Crystal	Space group	Case	Method	Computed band gap Eg [eV]
Zn4Si	I-42m	on the lattice of Au4Si	SOGGA	0.00